crystal & space group & case & theory & remark & change in volume [%] \\
\hline
Nb$_{5}$Mo$_{3}$ intermetallic & P4/mmm, tetragonal & at p = 10 GPa & r2SCAN & - & -4.270 \\
In$_{2}$Al$_{4}$As$_{5}$Sb & P3m1, trigonal & at p = 2 GPa & HSE06 & - & -2.816 \\
Ga6NP4As & P3m1 & at 2.5 GPa & r2SCAN & - & -2.576 \\
C5H7N3O3 & P21/c & at 4 GPa & r2SCAN+D3(BJ) & - & -14.96 \\
TiMn$_{2}$Fe$_{5}$ intermetallic & I4/mmm, tetragonal & at p = 2.5 GPa & PBEsol & doubtful & -1.336 \\
Cd6S5Se & R3m & at 1 GPa & r2SCAN & - & -1.587 \\
Ga6AlAsSb6 & R3m & at 2 GPa & r2SCAN & - & -3.281 \\
Al$_{7}$PAs$_{2}$Sb$_{4}$ & R3m, rhombohedral & at p = 6 GPa & HSE06 & - & -7.616 \\
RuNi$_{5}$Cu$_{2}$ intermetallic & P-6m2, hexagonal & at p = 2.5 GPa & r2SCAN & - & -1.194 \\
Zr$_{4}$RuAlC$_{2}$ (zirconium ruthenium aluminum carbide) & P-6m2, hexagonal & at p = 12 GPa & r2SCAN & - & -6.726 \\
Sr5Bi2OTe & P4/mmm & at 4.5 GPa & r2SCAN & - & -9.008 \\
diiron silicide (Fe$_{2}$Si) & P-62m, hexagonal & at p = 1.5 GPa & PBEsol & - & -2.587 \\
CaMgCo$_{2}$Si$_{2}$ (calcium magnesium cobalt silicide) & P-3m1, trigonal & at p = 6 GPa & r2SCAN & - & -5.841 \\
carbonyl sulfide (COS) & R3m, rhombohedral & at p = 3 GPa & HSE06+D3 & - & -23.80 \\
Co$_{4}$Rh intermetallic & I4/m, tetragonal & at p = 8 GPa & PBEsol & - & -3.255 \\
Hf1 Sn1 Te4 & P-3m1 & pressurized to 8 GPa & r2SCAN+D3(BJ) & - & -16.63 \\
Hf3RuRh2 & P4/mmm & at 12 GPa & r2SCAN & - & -5.214 \\
Ti$_{5}$WMn$_{4}$ intermetallic & P4/mmm, tetragonal & at p = 12 GPa & r2SCAN & - & -5.436 \\
In$_{7}$GaTe$_{3}$Se$_{5}$ & P3m1, trigonal & at p = 4.5 GPa & HSE06+D3 & - & -12.67 \\
YPt$_{2}$Ge$_{2}$ (yttrium platinum germanide) & P4/nmm, tetragonal & at p = 3 GPa & PBEsol & - & -2.584 \\
CaFeSb2 & P4/nmm & at 1 GPa & PBEsol & - & -1.855 \\
Mn & P63/mmc & at 10 GPa & r2SCAN & - & -3.004 \\
C$_{22}$H$_{18}$O$_{2}$ & P-1, triclinic & at p = 1 GPa & rVV10 & - & -6.064 \\
Ti3MoSi4C8 & R3m & at 3 GPa & r2SCAN & - & -1.452 \\